We ran rev-vdW-DF2 on loss of one H atom from adsorbed CH₃CHCH₂ to the surface, forming CH₃CHCH* and H*, on Si-terminated TaSi₂(101̄2) (remark: this method missed its lab check) and found that its activation barrier from the adsorbed reactant is 0.72 eV and its energy of the transition state relative to the gas-phase reactant is -0.30 eV.

We ran PBE0-D3(BJ)/SMD//B3LYP-D4 on the aqueous reaction H2O + [Si(OH)3(OB(OH)3)]⁻ → [B(OH)4]⁻ + Si(OH)4 (1 molar in pure water, molecules treated as undissociated, explicit solvent omitted) (remark: checked against only a few measurements) and found that its Gibbs energy of reaction at 25 °C is 10.7 kJ/mol.

We ran optB88-vdW//PBE0-D3(BJ) on the gas-phase reaction Co(CO)3(NO) → Co(CO)3 + NO (remark: not checked against measurements) and found that its reaction enthalpy at 298 K is 292.4 kJ/mol.

When an O atom (bonded to 4 In; 3.27 Å from the defect) at an O vacancy holding one H (charge +1; as H on metal; the missing O was bonded to 1 In, 1 Ga and 2 Zn; nearest metals Ga at 1.9 Å, In at 2.3 Å, Zn at 2.6 Å, Zn at 3.1 Å and In at 3.6 Å) in amorphous InGaZnO4 is calculated with LAK on r²SCAN geometries (remark: such values missed their lab check; a learned potential made the glass; includes a lasting rearrangement of the glass), the quadrupole coupling C_Q of ¹⁷O is -2.33 MHz.

When the Co_Si substitutional defect at the coincidence-site-lattice interface of Si-terminated CoSi₂(111) and Ti(0001) (1 antisite/0.86 nm², supercell matching 7:12 surface cells, rotation θ = 10.9°, ε(Ti) = -2.2%, -2.2%) is calculated with PBEsol (remark: not checked against measurements; an idealized interface, with no sites tried inside the Ti; the partner has distorted; the interface was relaxed in a higher electronic state), the segregation energy from a substitutional site in bulk CoSi2 (negative if bound) (most stable site) is -0.23 eV.

When O-deficient orthorhombic Pca2_1 Hf₀.₅Zr₀.₅O₂ with uncompensated vacancies on 3.12% of the O sites (zero pressure, single Hf₁₆Zr₁₆O₆₂ SQS realization, uniform (no nucleation or domain walls) switching via Pbcm with through-plane O displacement past the cations) is calculated with HSE06 on r²SCAN+rVV10 geometries (remark: not checked against measurements), the switching barrier is 163.6 meV per formula unit.

We ran harmonic transition-state theory on optB88-vdW//rev-vdW-DF2 on the loss of one H atom from adsorbed CH₃C(O)CHC(O)CH₂O to the Cu(111) surface, leaving CH₃C(O)CHC(O)CHO* and H* (remark: the same calculation in rev-vdW-DF2 missed its lab check on barriers) and found that its log10 of the forward rate constant in s⁻¹ (200 °C) is 5.0, its log10 of the forward rate constant in s⁻¹ (300 °C) is 6.5, its log10 of the forward rate constant in s⁻¹ (400 °C) is 7.5 and its log10 of the backward rate constant in s⁻¹ (300 °C, per site at unit coverages) is 9.5.

When EtNH2 adsorbed on Si(100)-(2×1), with one OH and one H on each dimer, and every OH on the same side of the row (0.85 intact molecules per nm²) is calculated with r²SCAN+rVV10, the shortest hydrogen bond (O-H···N, from the surface's H to the acceptor) is 1.58 Å.

We ran HSE06 on r²SCAN+rVV10 geometries on rutile TiO2 with 1 Al for Ti and 1 V for Ti in 8 formula units (lowest arrangement found, stress-free, space group P1) (remark: not checked against measurements) and found that its computed band gap is 3.0 eV.

We ran DD-RSH-CAM on a Sb atom occupying an Al lattice site in In₃AlAs₄ (#215) (ordered alloy) and found that its distance from the Sb atom to its nearest neighbour, As (charge +2) is 2.61 Å and its displacement of the Sb atom from the lattice site (charge +2) is 0.00 Å.

We ran r²SCAN on Cr migration by the interstitial mechanism in monoclinic ZrO2 (P21/c) (path: the lowest for long-range travel along one line, charge +3) (remark: a rival form or path lies close; the supercell may bias an open shell's anisotropy; a doubtful electronic state; not checked against measurements) and found that its migration barrier at a hydrostatic volume change of +1.5% is 2.228 eV, its migration barrier at +2% biaxial strain in the (001) plane is 2.188 eV, its migration barrier at -1% strain under uniaxial stress along [100] is 2.251 eV and its migration barrier at +1% strain under uniaxial stress along [100] is 2.338 eV.

When a Sn atom occupying a Zn lattice site in zinc telluride (ZnTe) is calculated with HSE06, the distance from the Sn atom to its nearest neighbour, Te (charge +2) is 2.77 Å, the displacement of the Sn atom from the lattice site (charge +2) is 0.05 Å, the distance from the Sn atom to its nearest neighbour, Te (charge +1) is 2.86 Å, the displacement of the Sn atom from the lattice site (charge +1) is 0.02 Å, the distance from the Sn atom to its nearest neighbour, Te (charge 0) is 2.86 Å and the displacement of the Sn atom from the lattice site (charge 0) is 1.74 Å.

When Ni2AuSn4 (R-3m) (r2SCAN structure) is calculated with PBEsol, the mean Fermi velocity is 8.15 ×10⁵ m/s.

We ran ωB97M-V/SMD//B3LYP-D4 on the reaction of HF₂⁻(aq) with the low-k SiOCH model cluster Si(CH₃)₂F-OSiH₃ that cleaves the Si–O bond (3 additional explicit water molecules, 1 M etchant, associative mechanism) (remark: this method missed its lab check; the change with temperature is unreliable) and found that its Gibbs energy barrier at 80 °C (largest rise from the reactants or any minimum reached first) is 69.2 kJ/mol and its log10 of the Eyring rate per bond in s⁻¹ (80 °C, 1 mol/L of etchant) is 2.6.

We ran transition-state theory on rev-vdW-DF2//r²SCAN+rVV10 on the reaction O-[C4H12NSi]* + HfCl4 → O-HfCl3* + [C4H12NSi]Cl at a full inhibitor layer of bis(dimethylamino)dimethylsilane (bound by SiMe2(NMe2)2 + H* → SiC4H12N* + C2H7N; 2.0 per nm²), less one molecule per cell, on beta-Si₃N₄ (0001) with 6.0 OH and 6.0 NH groups per nm² (1.50 nm² surface unit cell, gas-phase pressure of 10 Pa) (remark: not checked against measurements; the slab has a lower form; with estimated vibrations) and found that its log10 of the rate constant of the reaction from the adsorbed state in s⁻¹ (250 °C) is -21.6.

We ran ωB97M-V/SMD//B3LYP-D4 with 12 explicit outer waters on the aqueous equilibrium [RuF2(H2O)4]⁺ + F⁻ ⇌ [RuF3(H2O)3] + H2O (remark: this method missed its lab check; the method's mean absolute error on like measurements is 1.8 log units) and found that its log10 of the binding constant at 25 °C is -0.6 and its standard Gibbs energy of reaction at 25 °C is 3.2 kJ/mol.

We ran HSE06 on r²SCAN geometries on an O atom (bonded to 1 Ga and 2 Zn; 3.77 Å from the defect) at interstitial H (charge +1; as a hydroxyl; nearest metals In at 2.6 Å, In at 2.7 Å, Zn at 2.9 Å, In at 3.2 Å and In at 3.3 Å) in a-In–Ga–Zn–O with cation ratio In:Ga:Zn = 4:2:3 (remark: such values missed their lab check; a learned potential made the glass) and found that its quadrupole coupling C_Q of ¹⁷O is 4.55 MHz.

We ran r²SCAN+rVV10 on a Hf atom (bonded to 4 Cl, and to Ge of the surface) of intact adsorbed HfCl4 on bare Ge(100), with buckled dimers (p(2×2)) (coverage 0.78 per nm²) and found that its shortest bond length Hf-Cl is 2.30 Å, its longest bond length Hf-Cl is 2.48 Å, its bond length Hf-Ge (to the surface) is 2.72 Å and its height above the adsorbate-free surface's top heavy atom is 1.9 Å.

When the isolated neutral N–Pt diatomic system (lowest-lying state found, central collision (b = 0), energy in the centre-of-mass frame) is calculated with scalar-relativistic CCSD(T) (remark: not checked against measurements; lacks spin-orbit coupling, which matters here), the distance of closest approach (at 1 eV) is 1.361 Å, the distance of closest approach (at 3 eV) is 1.316 Å, the distance of closest approach (at 10 eV) is 1.214 Å, the distance of closest approach (at 30 eV) is 1.064 Å and the distance of closest approach (at 100 eV) is 0.861 Å.

When an O atom (bonded to 4 In; 3.26 Å from the defect) at interstitial H (charge +1; as a hydroxyl; nearest metals In at 2.5 Å, In at 2.5 Å, In at 2.6 Å, In at 2.7 Å and In at 2.8 Å) in In₂O₃ with an amorphous structure is calculated with HSE06 on r²SCAN geometries (remark: such values missed their lab check; a learned potential made the glass), the quadrupole coupling C_Q of ¹⁷O is 2.14 MHz.

When oxygen vacancy (V_O) in amorphous indium gallium zinc oxide with In:Ga:Zn = 1:3:6 (mean of 11 O sites, each with 1 Ga + 3 Zn nearest neighbours) is calculated with HSE06 (remark: a learned potential made the glass; not checked against measurements), the lowest single-hop barrier (charge +2, the vacancy moves) is 0.72 eV.

When the isolated neutral Ni–Hg diatomic system (lowest-lying state found, central collision (b = 0), energy in the centre-of-mass frame) is calculated with scalar-relativistic r²SCAN (remark: not checked against measurements), the distance of closest approach (at 1 eV) is 2.021 Å, the distance of closest approach (at 3 eV) is 1.868 Å, the distance of closest approach (at 10 eV) is 1.637 Å, the distance of closest approach (at 30 eV) is 1.400 Å, the distance of closest approach (at 100 eV) is 1.130 Å and the distance of closest approach (at 300 eV) is 0.888 Å.

When F_i defect in amorphous In-Ga-Zn oxide, cation ratio In:Ga:Zn = 2:2:1 (charge state -1, fluoride ion, F–In bond lengths 2.13 and 2.14 Å) is calculated with r²SCAN (remark: a learned potential made the glass), the highest harmonic wavenumber of the defect's atoms, with the host held is 438 cm-1 and the Bader charge of that F is -0.80 e.

We ran rev-vdW-DF2 on CH₂CHCHCH₂ on Ru(0001) (surface cell area 1.02 nm²) and found that its mean adsorption energy per adsorbate (negative if bound) (1.0 per nm²) is -2.50 eV, its mean adsorption energy per adsorbate (negative if bound) (2.0 per nm²) is -2.39 eV, its mean adsorption energy per adsorbate (negative if bound) (2.9 per nm²) is -2.30 eV and its mean adsorption energy per adsorbate (negative if bound) (3.9 per nm²) is -1.87 eV.

When the transition state of the gas-phase protolysis SnCl4 + HCOOH → Sn(HCOO)Cl3 + HCl (singlet path) is calculated with ωB97X-D3(BJ), the H-Cl distance (forming bond) is 1.34 Å and the H-Cl Mayer bond order (forming bond) is 0.83.

We ran r²SCAN on the recoil ejection of F from the surface of (100)-oriented TiN with 5.6 × 10¹⁴ fluorine atoms/cm² added to its bare surface (momentum imparted along the outward normal to the topmost atom, F, held to the surface by 1 F-Ti bond, 0.71 nm² surface cell at 0 K) and found that its length of its F-Ti bond to the surface (before the kick) is 1.79 Å, its Bader charge of the kicked F (before the kick) is -0.63 e and its mean Bader charge of the Ti bonded to it (before the kick) is 2.03 e.

We ran PBEsol ΔSCF on r²SCAN+rVV10 geometries on an O atom (in O2; bonded to O, and to C of the surface) of reacted O3 (split into CH3O (with CH3 from the slab, with no bond to the surface) and O2 (on C and Si)) on amorphous SiO2 with 4.1 Si-CH3 per nm² (coverage 0.69 per nm²) (remark: not checked against measurements; one small patch, and a learned potential made the glass; other products may be lower; less sure, as electrons probably drifted into a level that the hole pulls down) and found that its core-level O 1s binding-energy shift (relative to O bonded to 2 O in gaseous O3) is -8.56 eV.

We ran r²SCAN-D4//ωB97X-D3(BJ) on the process e⁻ + TaCl₂(OH) → TaCl₂⁻ + OH (DEA, gas phase) (remark: not checked against measurements; a ground state's spin is unsure) and found that its thermochemical threshold energy at 0 K is 4.18 eV.

We ran CCSD(T)//ωB97X-D3(BJ) on gaseous SiH2Cl (name: chlorosilyl radical) (remark: not checked against measurements) and found that its vertical ionization energy is 8.81 eV, its vertical electron affinity is 1.14 eV and its anion vertical detachment energy is 2.51 eV.

We ran r²SCAN on an H on metal at an O vacancy holding two H (charge +2) in amorphous In-Ga oxide (In:Ga = 1:1) (remark: such values missed their lab check, which had only other elements; a learned potential made the glass; some sites aren't minima in HSE06) and found that its size of the quadrupole coupling C_Q of ²H (mean over 4 sites) is 0.075 MHz, its size of the quadrupole coupling C_Q of ²H (lowest of 4 sites) is 0.060 MHz, its size of the quadrupole coupling C_Q of ²H (highest of 4 sites) is 0.082 MHz and its scatter (1σ) of the size of the quadrupole coupling C_Q of ²H (over 4 sites) is 0.010 MHz.

When the reaction Ru(tmm)(CO)3 → Ru(tmm)(CO)2* + CO (Ru(tmm)(CO)3 = tricarbonyl(trimethylenemethane)ruthenium) at a full inhibitor layer of aniline (bound by aniline + OH* → C6H6N* + H2O; 4.2 per nm²), less one molecule per cell, on amorphous HfO2 with 6.7 OH per nm² (1.19 nm² cell) is calculated with r²SCAN+rVV10 (remark: not checked against measurements; one patch of a glass that a learned potential made), the reaction energy (from the separated reactants to the separated products) is 1.61 eV.

We ran HSE06 ΔSCF on r²SCAN+rVV10 geometries on a surface O atom (bonded to H, and to O of the adsorbate; accepting an H bond from O; 0.2 Å above the adsorbate-free surface's top heavy atom) beside reacted atomic O (turned into HO2 (with OH from the slab, on Al)) on amorphous Al₂O₃ surface with OH at an areal density of 7.2 nm⁻² (adsorbed at an areal density of 0.90/nm²) (remark: one small patch, and a learned potential made the glass; the surface is metastable, as it has a lower form; other products may be lower; less sure, as electrons probably drifted into a level that the hole pulls down) and found that its core-level O 1s binding energy (from the vacuum level of the adsorbate-free surface, calibrated to one measured line) is 538.87 eV and its core-level O 1s binding-energy shift (relative to the substrate's own line) is 2.88 eV.